Relaxed structures from a DFT study of Cr on Si's site in SiGe (F-43m); an ordered alloy

They can include metastable forms, forms that only their symmetry keeps from distorting, and reference structures, such as a clean host or a free molecule. Many lattices were held, and may come from another functional. Learned potentials proposed many of the starting structures, and made any amorphous part.

A supercell with the defect (1 Cr, 108 Ge and 107 Si atoms, net moment 2 μB), relaxed in HSE06:
216
Lattice="-0.0001 0 -16.6403 16.6402 0 0.0001 0 -16.6402 0" pbc="T T T"
Ge 16.594 -16.594 -16.588
Ge 2.802 -2.801 -16.612
Si 6.934 -15.254 -15.253
Si 12.479 -15.253 -15.254
Si 4.16 -12.479 -15.253
Si 9.707 -12.479 -15.253
Si 15.253 -12.479 -15.254
Si 1.387 -9.706 -15.253
Si 6.934 -9.706 -15.253
Si 12.479 -9.707 -15.253
Si 4.16 -6.933 -15.254
Si 9.706 -6.934 -15.253
Si 15.254 -6.934 -15.254
Si 6.933 -4.16 -15.254
Si 12.479 -4.16 -15.254
Si 9.706 -1.387 -15.253
Si 1.389 -15.239 -15.238
Si 1.389 -4.168 -15.245
Si 4.168 -1.389 -15.245
Si 15.24 -1.388 -15.238
Ge -0.001 -13.853 -13.852
Ge 5.546 -13.868 -13.867
Ge 11.093 -13.866 -13.866
Ge 2.775 -11.092 -13.866
Ge 8.32 -11.093 -13.866
Ge 13.866 -11.093 -13.866
Ge 0 -8.321 -13.866
Ge 5.547 -8.319 -13.866
Ge 11.093 -8.32 -13.866
Ge 2.773 -5.556 -13.857
Ge 8.319 -5.547 -13.866
Ge 13.868 -5.546 -13.867
Ge 0.002 -2.775 -13.866
Ge 5.557 -2.773 -13.857
Ge 11.092 -2.775 -13.866
Ge 2.775 -0.002 -13.866
Ge 8.321 0 -13.866
Ge 13.853 0.001 -13.852
Si 4.16 -15.254 -12.479
Si 9.706 -15.253 -12.48
Si 15.254 -15.254 -12.478
Si 1.39 -12.472 -12.472
Si 6.933 -12.48 -12.481
Si 12.48 -12.48 -12.48
Si 4.161 -9.706 -12.48
Si 9.707 -9.706 -12.48
Si 15.253 -9.706 -12.48
Si 1.385 -6.939 -12.475
Si 6.933 -6.933 -12.481
Si 12.48 -6.933 -12.481
Si 4.159 -4.159 -12.481
Si 9.706 -4.16 -12.48
Si 15.254 -4.16 -12.48
Si 1.387 -1.387 -12.48
Si 6.939 -1.385 -12.475
Si 12.472 -1.39 -12.472
Ge 11.09 -16.638 -11.09
Ge 2.775 -13.866 -11.092
Ge 8.32 -13.866 -11.094
Ge 13.866 -13.866 -11.092
Ge 5.547 -11.093 -11.094
Ge 11.093 -11.094 -11.093
Ge 16.638 -11.09 -11.09
Ge 2.775 -8.322 -11.092
Ge 8.32 -8.32 -11.093
Ge 13.866 -8.32 -11.094
Ge 0 -5.548 -11.093
Ge 5.547 -5.547 -11.094
Ge 11.093 -5.547 -11.094
Ge 2.773 -2.773 -11.093
Ge 8.322 -2.775 -11.092
Ge 13.867 -2.775 -11.092
Ge 0.001 -0.001 -11.092
Ge 5.548 0 -11.092
Si 1.387 -15.253 -9.707
Si 6.934 -15.253 -9.707
Si 12.48 -15.253 -9.706
Si 4.161 -12.479 -9.707
Si 9.707 -12.48 -9.707
Si 15.253 -12.48 -9.706
Si 1.387 -9.706 -9.708
Si 6.933 -9.706 -9.707
Si 12.48 -9.707 -9.707
Si 4.16 -6.934 -9.708
Si 9.706 -6.933 -9.707
Si 15.253 -6.934 -9.707
Si 1.387 -4.161 -9.707
Si 6.933 -4.161 -9.708
Si 12.479 -4.161 -9.707
Si 4.16 -1.387 -9.707
Si 9.705 -1.388 -9.708
Si 15.253 -1.387 -9.707
Ge 8.324 -16.638 -8.323
Ge -0.001 -13.867 -8.32
Ge 5.547 -13.866 -8.32
Ge 11.094 -13.866 -8.319
Ge 2.775 -11.09 -8.324
Ge 8.32 -11.093 -8.32
Ge 13.866 -11.095 -8.319
Ge 5.547 -8.32 -8.32
Ge 11.093 -8.32 -8.32
Ge 16.638 -8.324 -8.323
Ge 2.774 -5.548 -8.322
Ge 8.319 -5.547 -8.32
Ge 13.866 -5.548 -8.321
Ge 0 -2.774 -8.321
Ge 5.547 -2.775 -8.321
Ge 11.089 -2.775 -8.324
Ge 2.774 -0.001 -8.321
Ge 13.867 0 -8.32
Si 4.16 -15.254 -6.934
Si 9.707 -15.253 -6.933
Si 15.254 -15.255 -6.932
Si 1.384 -12.472 -6.942
Si 6.933 -12.48 -6.933
Si 12.481 -12.481 -6.933
Si 4.161 -9.707 -6.934
Si 9.707 -9.707 -6.933
Si 15.253 -9.708 -6.933
Si 1.389 -6.942 -6.942
Si 6.933 -6.933 -6.934
Si 12.48 -6.933 -6.933
Si 4.16 -4.16 -6.934
Si 9.707 -4.161 -6.934
Si 15.253 -4.16 -6.934
Si 1.386 -1.387 -6.934
Si 6.941 -1.39 -6.942
Si 12.471 -1.385 -6.942
Ge 2.773 -13.852 -5.561
Ge -0.002 -5.562 -5.561
Ge 13.852 -2.774 -5.561
Ge 5.561 0.001 -5.561
Ge 8.321 -13.866 -5.548
Ge 13.868 -13.868 -5.545
Ge -0.001 -11.094 -5.547
Ge 5.548 -11.093 -5.548
Ge 11.094 -11.094 -5.547
Ge 2.775 -8.322 -5.547
Ge 8.319 -8.32 -5.548
Ge 13.866 -8.322 -5.548
Ge 5.546 -5.546 -5.545
Ge 11.093 -5.548 -5.548
Ge 2.773 -2.773 -5.549
Ge 8.321 -2.775 -5.547
Ge 0.002 -0.002 -5.545
Ge 11.093 0 -5.547
Si 6.935 -15.254 -4.16
Si 12.481 -15.255 -4.159
Si 1.39 -15.241 -4.172
Si 4.16 -12.48 -4.16
Si 9.707 -12.48 -4.161
Si 15.255 -12.481 -4.159
Si 1.387 -9.707 -4.161
Si 6.934 -9.706 -4.161
Si 12.48 -9.708 -4.161
Si 4.16 -6.934 -4.16
Si 9.706 -6.934 -4.161
Si 15.253 -6.936 -4.16
Si 1.389 -4.176 -4.174
Si 6.934 -4.16 -4.159
Si 12.479 -4.16 -4.16
Si 4.175 -1.388 -4.174
Si 9.707 -1.387 -4.161
Si 15.241 -1.39 -4.173
Ge 2.826 -16.593 -2.819
Ge 0.002 -13.868 -2.772
Ge 5.561 -13.853 -2.774
Ge 11.094 -13.867 -2.774
Ge 2.774 -11.093 -2.773
Ge 8.324 -11.09 -2.775
Ge 13.867 -11.094 -2.774
Ge 0.001 -8.322 -2.773
Ge 5.548 -8.321 -2.773
Ge 11.09 -8.324 -2.775
Ge 13.853 -5.562 -2.775
Ge 2.775 -5.548 -2.771
Ge 8.321 -5.548 -2.773
Ge 5.547 -2.775 -2.771
Ge 11.092 -2.774 -2.773
Ge 16.593 -2.827 -2.82
Ge 8.321 -0.001 -2.772
Ge 13.868 -0.002 -2.772
Si 9.707 -15.253 -1.387
Si 4.176 -15.239 -1.384
Si 15.241 -15.241 -1.383
Si 1.387 -12.479 -1.387
Si 6.941 -12.472 -1.383
Si 12.472 -12.472 -1.389
Si 4.161 -9.706 -1.386
Si 9.706 -9.706 -1.386
Si 15.253 -9.707 -1.387
Si 1.387 -6.934 -1.387
Si 6.939 -6.939 -1.388
Si 12.472 -6.942 -1.384
Si 4.168 -4.168 -1.384
Si 9.706 -4.16 -1.387
Si 15.239 -4.176 -1.385
Cr 1.371 -1.373 -1.403
Si 6.934 -1.386 -1.387
Si 12.479 -1.387 -1.387
Ge 2.773 -13.865 0
Ge 8.322 -13.866 0.002
Ge 13.853 -13.852 0
Ge 0.001 -11.093 0
Ge 5.548 -11.092 0.002
Ge 11.09 -11.09 0.002
Ge 2.774 -8.32 0
Ge 8.322 -8.322 0.002
Ge 13.867 -8.322 0.001
Ge 5.556 -5.556 0
Ge 0.002 -5.547 0.001
Ge 11.092 -5.548 0.001
Ge 8.32 -2.773 0
Ge 13.865 -2.773 0
Ge 5.548 -0.002 0.002
Ge 11.093 0 0
